Computed values

formula	space group	method	result
RbAg₃In₂	Cmcm	phonons alone in r²SCAN, at 300 K	mean free path of electrons at 300 K in r2SCAN, with any correction for spin-orbit coupling 6.6 nm; phonon-limited resistivity at 300 K in r2SCAN, with any correction for spin-orbit coupling 48.78 μΩ cm
HfPdAu2	Pmmn	the Boltzmann equation for a metal (on r²SCAN's electron-phonon coupling, with PBEsol's spin-orbit correction)	mean free path of electrons at 300 K in r2SCAN, with any correction for spin-orbit coupling 10.7 nm; phonon-limited resistivity at 300 K 19.74 μΩ cm; resistivity at 300 K of a square wire 8 nm wide in r2SCAN, with any correction for spin-orbit coupling 33.5 μΩ cm; Drude lifetime of the electrons at 300 K in r2SCAN, with any correction for spin-orbit coupling 14.4 fs; ratio of the highest to the lowest resistivity by direction in r2SCAN, with any correction for spin-orbit coupling 1.81; phonon-limited resistivity at 300 K along the best direction in r2SCAN, with any correction for spin-orbit coupling 15.49 μΩ cm
Ti₂TlC MAX phase	-	the Boltzmann equation for a metal (on r²SCAN's electron-phonon coupling, with PBEsol's spin-orbit correction)	mean free path of electrons at 300 K in r2SCAN, with any correction for spin-orbit coupling 16.7 nm; phonon-limited resistivity at 300 K 13.53 μΩ cm; resistivity at 300 K of a square wire 8 nm wide in r2SCAN, with any correction for spin-orbit coupling 21.3 μΩ cm; Drude lifetime of the electrons at 300 K in r2SCAN, with any correction for spin-orbit coupling 30.2 fs; ratio of the highest to the lowest resistivity by direction in r2SCAN, with any correction for spin-orbit coupling 5.77; phonon-limited resistivity at 300 K along the best direction in r2SCAN, with any correction for spin-orbit coupling 9.80 μΩ cm
Ta₂CrB₂	P4/mbm	the Boltzmann equation for a metal (on r²SCAN's electron-phonon coupling, with PBEsol's spin-orbit correction)	mean free path of electrons at 300 K in r2SCAN, with any correction for spin-orbit coupling 9.9 nm; phonon-limited resistivity at 300 K 38.78 μΩ cm; resistivity at 300 K of a square wire 8 nm wide in r2SCAN, with any correction for spin-orbit coupling 47.7 μΩ cm; Drude lifetime of the electrons at 300 K in r2SCAN, with any correction for spin-orbit coupling 24.8 fs; ratio of the highest to the lowest resistivity by direction in r2SCAN, with any correction for spin-orbit coupling 1.32; phonon-limited resistivity at 300 K along the best direction in r2SCAN, with any correction for spin-orbit coupling 32.56 μΩ cm
Hf₂ZnN	Cmcm	the Boltzmann equation for a metal (on r²SCAN's electron-phonon coupling, with PBEsol's spin-orbit correction)	mean free path of electrons at 300 K in r2SCAN, with any correction for spin-orbit coupling 3.6 nm; phonon-limited resistivity at 300 K in r2SCAN, with any correction for spin-orbit coupling 65.40 μΩ cm; resistivity at 300 K of a square wire 8 nm wide in r2SCAN, with any correction for spin-orbit coupling 50.2 μΩ cm; Drude lifetime of the electrons at 300 K 6.6 fs; ratio of the highest to the lowest resistivity by direction in r2SCAN, with any correction for spin-orbit coupling 2.26; phonon-limited resistivity at 300 K along the best direction in r2SCAN, with any correction for spin-orbit coupling 42.13 μΩ cm
Pd₃S₂	R32	phonons alone in r²SCAN, at 300 K	mean free path of electrons at 300 K in r2SCAN, with any correction for spin-orbit coupling 7.1 nm; phonon-limited resistivity at 300 K 33.39 μΩ cm
Sc₃CuAl₃Si₂	P6̄2m	phonons alone in r²SCAN, at 300 K	mean free path of electrons at 300 K in r2SCAN, with any correction for spin-orbit coupling 6.7 nm; phonon-limited resistivity at 300 K 29.60 μΩ cm
Er5Zr3N8	R-3m	phonons alone in r²SCAN, at 300 K	mean free path of electrons at 300 K in r2SCAN, with any correction for spin-orbit coupling 9.8 nm; phonon-limited resistivity at 300 K in r2SCAN, with any correction for spin-orbit coupling 14.71 μΩ cm
Zr₆PtSb₂	P6̄2m	the Boltzmann equation for a metal (on r²SCAN's electron-phonon coupling, with PBEsol's spin-orbit correction)	mean free path of electrons at 300 K in r2SCAN, with any correction for spin-orbit coupling 4.2 nm; phonon-limited resistivity at 300 K in r2SCAN, with any correction for spin-orbit coupling 48.65 μΩ cm; resistivity at 300 K of a square wire 8 nm wide in r2SCAN, with any correction for spin-orbit coupling 25.4 μΩ cm; Drude lifetime of the electrons at 300 K in r2SCAN, with any correction for spin-orbit coupling 9.9 fs; ratio of the highest to the lowest resistivity by direction 6.60; phonon-limited resistivity at 300 K along the best direction 21.13 μΩ cm
YSc4O	Cmcm	phonons alone in r²SCAN, at 300 K	mean free path of electrons at 300 K in r2SCAN, with any correction for spin-orbit coupling 2.2 nm; phonon-limited resistivity at 300 K 113.17 μΩ cm
Ca₄Ga₃Si	Pmm2	phonons alone in r²SCAN, at 300 K	mean free path of electrons at 300 K in r2SCAN, with any correction for spin-orbit coupling 5.3 nm; phonon-limited resistivity at 300 K in r2SCAN, with any correction for spin-orbit coupling 47.79 μΩ cm
SrLa₄Te₅	I4/mmm	the Boltzmann equation for a metal (on r²SCAN's electron-phonon coupling, with PBEsol's spin-orbit correction)	mean free path of electrons at 300 K in r2SCAN, with any correction for spin-orbit coupling 5.3 nm; phonon-limited resistivity at 300 K 37.30 μΩ cm; resistivity at 300 K of a square wire 8 nm wide in r2SCAN, with any correction for spin-orbit coupling 48.8 μΩ cm; Drude lifetime of the electrons at 300 K in r2SCAN, with any correction for spin-orbit coupling 8.1 fs; ratio of the highest to the lowest resistivity by direction in r2SCAN, with any correction for spin-orbit coupling 1.66; phonon-limited resistivity at 300 K along the best direction in r2SCAN, with any correction for spin-orbit coupling 32.35 μΩ cm
Ta₆Mo₅Ir	Immm	the Boltzmann equation for a metal (on r²SCAN's electron-phonon coupling, with PBEsol's spin-orbit correction)	mean free path of electrons at 300 K in r2SCAN, with any correction for spin-orbit coupling 12.3 nm; phonon-limited resistivity at 300 K in r2SCAN, with any correction for spin-orbit coupling 10.24 μΩ cm; resistivity at 300 K of a square wire 8 nm wide in r2SCAN, with any correction for spin-orbit coupling 19.8 μΩ cm; Drude lifetime of the electrons at 300 K 17.4 fs; ratio of the highest to the lowest resistivity by direction in r2SCAN, with any correction for spin-orbit coupling 1.33; phonon-limited resistivity at 300 K along the best direction in r2SCAN, with any correction for spin-orbit coupling 8.83 μΩ cm
Ti₆ON₂	P3̄1m	phonons alone in r²SCAN, at 300 K	mean free path of electrons at 300 K in r2SCAN, with any correction for spin-orbit coupling 3.9 nm; phonon-limited resistivity at 300 K in r2SCAN, with any correction for spin-orbit coupling 50.19 μΩ cm
Sc₆GeSe₅	C2/m	phonons alone in r²SCAN, at 300 K	mean free path of electrons at 300 K in r2SCAN, with any correction for spin-orbit coupling 5.5 nm; phonon-limited resistivity at 300 K 29.57 μΩ cm
AuCu3-type YTl₃	Pm3̄m	the Boltzmann equation for a metal (on r²SCAN's electron-phonon coupling, with PBEsol's spin-orbit correction)	mean free path of electrons at 300 K in r2SCAN, with any correction for spin-orbit coupling 5.2 nm; phonon-limited resistivity at 300 K in r2SCAN, with any correction for spin-orbit coupling 28.22 μΩ cm; resistivity at 300 K of a square wire 8 nm wide in r2SCAN, with any correction for spin-orbit coupling 45.2 μΩ cm; Drude lifetime of the electrons at 300 K 5.47 fs; ratio of the highest to the lowest resistivity by direction in r2SCAN, with any correction for spin-orbit coupling 1.00; phonon-limited resistivity at 300 K along the best direction in r2SCAN, with any correction for spin-orbit coupling 28.22 μΩ cm
Ni₃As₂	Ibam	phonons alone in r²SCAN, at 300 K	mean free path of electrons at 300 K in r2SCAN, with any correction for spin-orbit coupling 7.6 nm; phonon-limited resistivity at 300 K 21.56 μΩ cm
Sc₃IrAg₂	Cmmm	the Boltzmann equation for a metal (on r²SCAN's electron-phonon coupling, with PBEsol's spin-orbit correction)	mean free path of electrons at 300 K in r2SCAN, with any correction for spin-orbit coupling 6.0 nm; phonon-limited resistivity at 300 K 25.77 μΩ cm; resistivity at 300 K of a square wire 8 nm wide in r2SCAN, with any correction for spin-orbit coupling 32.7 μΩ cm; Drude lifetime of the electrons at 300 K in r2SCAN, with any correction for spin-orbit coupling 11.7 fs; ratio of the highest to the lowest resistivity by direction in r2SCAN, with any correction for spin-orbit coupling 1.27; phonon-limited resistivity at 300 K along the best direction in r2SCAN, with any correction for spin-orbit coupling 23.38 μΩ cm
Nb₂MoRu	Fm3̄m	phonons alone in r²SCAN, at 300 K	mean free path of electrons at 300 K in r2SCAN, with any correction for spin-orbit coupling 16.7 nm; phonon-limited resistivity at 300 K in r2SCAN, with any correction for spin-orbit coupling 11.35 μΩ cm
La₈Ge₅Se	I4̄	phonons alone in r²SCAN, at 300 K	mean free path of electrons at 300 K in r2SCAN, with any correction for spin-orbit coupling 1.2 nm; phonon-limited resistivity at 300 K in r2SCAN, with any correction for spin-orbit coupling 305.55 μΩ cm
Ta₂ReB₂	P4/mbm	the Boltzmann equation for a metal (on r²SCAN's electron-phonon coupling, with PBEsol's spin-orbit correction)	mean free path of electrons at 300 K in r2SCAN, with any correction for spin-orbit coupling 6.8 nm; phonon-limited resistivity at 300 K 26.18 μΩ cm; resistivity at 300 K of a square wire 8 nm wide in r2SCAN, with any correction for spin-orbit coupling 37.1 μΩ cm; Drude lifetime of the electrons at 300 K in r2SCAN, with any correction for spin-orbit coupling 11.7 fs; ratio of the highest to the lowest resistivity by direction in r2SCAN, with any correction for spin-orbit coupling 1.36; phonon-limited resistivity at 300 K along the best direction in r2SCAN, with any correction for spin-orbit coupling 21.59 μΩ cm
Y3GePo2	P-3m1	the Boltzmann equation for a metal (on r²SCAN's electron-phonon coupling, with PBEsol's spin-orbit correction)	mean free path of electrons at 300 K in r2SCAN, with any correction for spin-orbit coupling 6.4 nm; phonon-limited resistivity at 300 K in r2SCAN, with any correction for spin-orbit coupling 40.33 μΩ cm; resistivity at 300 K of a square wire 8 nm wide in r2SCAN, with any correction for spin-orbit coupling 73.9 μΩ cm; Drude lifetime of the electrons at 300 K in r2SCAN, with any correction for spin-orbit coupling 9.8 fs; ratio of the highest to the lowest resistivity by direction in r2SCAN, with any correction for spin-orbit coupling 1.02; phonon-limited resistivity at 300 K along the best direction in r2SCAN, with any correction for spin-orbit coupling 39.71 μΩ cm
Nb2BS	P63/mmc	phonons alone in r²SCAN, at 300 K	mean free path of electrons at 300 K in r2SCAN, with any correction for spin-orbit coupling 7.3 nm; phonon-limited resistivity at 300 K 19.12 μΩ cm
HfW₇	Im3̄m	the Boltzmann equation for a metal (on r²SCAN's electron-phonon coupling, with PBEsol's spin-orbit correction)	mean free path of electrons at 300 K in r2SCAN, with any correction for spin-orbit coupling 23.0 nm; phonon-limited resistivity at 300 K 6.11 μΩ cm; resistivity at 300 K of a square wire 8 nm wide in r2SCAN, with any correction for spin-orbit coupling 25.8 μΩ cm; Drude lifetime of the electrons at 300 K in r2SCAN, with any correction for spin-orbit coupling 24.3 fs; ratio of the highest to the lowest resistivity by direction in r2SCAN, with any correction for spin-orbit coupling 1.00; phonon-limited resistivity at 300 K along the best direction in r2SCAN, with any correction for spin-orbit coupling 6.11 μΩ cm